Calculated properties

According to HISS, an indium substitutional on germanium (4-fold site) in ordered LaZn2Sn0.5Ge1.5 (space group C222) (1/9 substitution) has a DOS near EF (about ±0.4 eV) of 0.273 states/eV per atom. At the r2SCAN+SOC level, Pd6ZnIn5 (space group C2/m) shows a DOS near EF (about ±0.4 eV) of 0.323 states/eV per atom. At the LDA level, neutral antisite nitrogen on the carbon sublattice (site 1 of 2) in Zr5C4N (space group Immm) (30-site supercell) shows a DOS near EF (about ±0.4 eV) of 0.188 states/eV per atom. According to rev-vdW-DF2, a lutetium substitutional on scandium in Heusler ScCu2Ga (space group Fm-3m) (1/8 substitution) has a DOS near EF (about ±0.4 eV) of 0.345 states/eV per atom. According to PBEsol, a neutral Hf vacancy in HfPt6Cu (space group P4/mmm) (32-atom cell) has a DOS near EF (about ±0.4 eV) of 0.857 states/eV per atom. According to r2SCAN, a scandium substitutional on tantalum (site 1 of 2) in Hf3Ta2NbC6 (space group P3m1) (1/6 substitution) has a DOS near EF (about ±0.4 eV) of 0.238 states/eV per atom. According to HISS, a selenium substitutional on iridium in rutile-type IrO2 (doped with 12.5% selenium) has a DOS near EF (about ±0.4 eV) of 0.187 states/eV per atom. According to PBEsol, a copper substitutional on titanium in NiAs-type TiSe (1/18 substitution) has a DOS near EF (about ±0.4 eV) of 0.682 states/eV per atom. According to v2-sregTM, a neutral Se vacancy (site 2 of 2) in Cu5AsSe6 (space group C2/m) (36-atom cell) has a DOS near EF (about ±0.4 eV) of 0.461 states/eV per atom. According to r2SCAN+SOC, a neutral Hf vacancy (13-fold site) in Hf3ZrRh2 (space group P4/mmm) (24-atom cell) has a DOS near EF (about ±0.4 eV) of 0.798 states/eV per atom. According to r2SCAN, SrAsP2 (space group Cm) has a DOS near EF (about ±0.4 eV) of 0.043 states/eV per atom and an alloy formation enthalpy from the C2/m parent compounds SrP3 and SrAs3 of 17.04 meV/atom. According to PBEsol, a neutral tungsten vacancy (site 6 of 6) in ZrTaW14 (space group Cmmm) (32-site supercell) has a DOS near EF (about ±0.4 eV) of 0.517 states/eV per atom. At the PBEsol level, a neutral Ir vacancy (site 3 of 3) in Ir3Rh (space group C2/m) (32-atom cell) shows a DOS near EF (about ±0.4 eV) of 1.065 states/eV per atom. At the vdW-DF-cx level, a bromine substitutional on tellurium (next to 3 Ta) in HfTaS2Te2 (space group P3m1) (doped with 12.5% bromine) shows a DOS near EF (about ±0.4 eV) of 0.416 states/eV per atom. At the r2SCAN level, Hf3Co2Ni4Si6 (space group C2/m) shows a DOS near EF (about ±0.4 eV) of 0.396 states/eV per atom, a near-EF spin polarization of -6.87 % and a largest single-site spin moment (m_max) of 1.015 μB. According to HSE06, a neutral indium vacancy in AgAu2InSb2 (space group P-4m2) (24-site supercell) has a DOS near EF (about ±0.4 eV) of 0.315 states/eV per atom. According to PBEsol, a bismuth substitutional on sulfur (next to 1 Mo and 2 Ti) in TiMo3S2Se6 (space group Cm) (1/4 substitution) has a DOS near EF (about ±0.4 eV) of 0.319 states/eV per atom. At the PBEsol level, an indium substitutional on tin in U2Ir2Sn (space group P4/mbm) (doped with 16.7% indium) shows a DOS near EF (about ±0.4 eV) of 2.122 states/eV per atom, a near-EF spin polarization of 42.80 %, a total spin moment ms of the cell of 10.12 μB and a largest single-site spin moment (m_max) of 0.838 μB. At the r2SCAN level, Ba2RuFeO6 (space group Fm-3m) (remark: not the ground state) shows a DOS near EF (about ±0.4 eV) of 0.276 states/eV per atom, a near-EF spin polarization of 70.54 % and a largest single-site spin moment (m_max) of 4.025 μB. At the HSE06 level, a neutral interstitial hydrogen atom in Hf3PdNiAuAl3 (space group P3) (27-site supercell) shows a DOS near EF (about ±0.4 eV) of 0.351 states/eV per atom. At the LDA level, a neutral Co-on-Ir antisite (next to 8 Ir and 5 Si) in Ir3CoSi2 (space group Pmc21) (24-atom cell) shows a DOS near EF (about ±0.4 eV) of 0.786 states/eV per atom, a near-EF spin polarization of -6.57 %, a total spin moment ms of the cell of 2.022 μB and a largest single-site spin moment (m_max) of 0.443 μB. At the WC level, NiCu5Al2 (space group P4/mmm) shows a DOS near EF (about ±0.4 eV) of 0.374 states/eV per atom. At the r2SCAN level, a neutral carbon vacancy (5-fold site) in GdAl3C3 (space group P63/mmc) (42-site supercell) shows a DOS near EF (about ±0.4 eV) of 0.107 states/eV per atom, a near-EF spin polarization of 17.69 %, a total spin moment ms of the cell of 43.28 μB and a largest single-site spin moment (m_max) of 7.058 μB. According to LDA, TiTeSe2 (space group Pm) has a DOS near EF (about ±0.4 eV) of 0.283 states/eV per atom. According to r2SCAN, a neutral P vacancy in Sc8P3Te3S (space group R-3m) (30-atom cell) has a DOS near EF (about ±0.4 eV) of 0.536 states/eV per atom. At the r2SCAN-L level, ZrNbCGe (space group P-3m1) shows a DOS near EF (about ±0.4 eV) of 0.405 states/eV per atom. According to vdW-DF-cx, La4RuAu3 (space group Pmm2) has a DOS near EF (about ±0.4 eV) of 0.751 states/eV per atom. According to r2SCAN+SOC, a carbon substitutional on boron in β-WB (1/14 substitution) has a DOS near EF (about ±0.4 eV) of 0.368 states/eV per atom. According to HSE06+D3(BJ), Nb2Pt3S8Se2 (space group P-3m1) has a DOS near EF (about ±0.4 eV) of 0.245 states/eV per atom. According to BEEF-vdW, ordered PtSe0.5S0.5 (space group P4/mmm) has a DOS near EF (about ±0.4 eV) of 0.534 states/eV per atom, a Hill shear modulus of 31.17 GPa, a Hill Young's modulus EH of 86.22 GPa, an alloy formation enthalpy from the Fm-3m parent compounds PtS and PtSe of 31.84 meV/atom, a Poisson's ratio (Voigt–Reuss–Hill average) of 0.383 and a longitudinal sound velocity vl (polycrystalline) of 3.747 km/s. At the LDA level, a cesium substitutional on barium in BaAg3In4 (space group P4/mmm) (1/4 substitution) shows a DOS near EF (about ±0.4 eV) of 0.440 states/eV per atom. At the AM05+U level, YbIn (space group Pm-3m) shows a DOS near EF (about ±0.4 eV) of 0.453 states/eV per atom.